First-principles data

formula & system & method & remark & ΔE‡ [eV] & E_a,rev [eV] \\
\hline
clean Si(001)-(2×1) under +3.0% biaxial strain & reaction In (adatom) + Si (top layer) → In (top layer) + Si (adatom) (an adatom's exchange into the top layer), 2.51 nm² cell & r2SCAN+rVV10 & not checked against measurements; a bare dimer is flat rather than buckled in some state; a structure isn't fully relaxed; its electronic state is in doubt; on this stretched face a flat dimer may be lower & 1.61 & 0.96 \\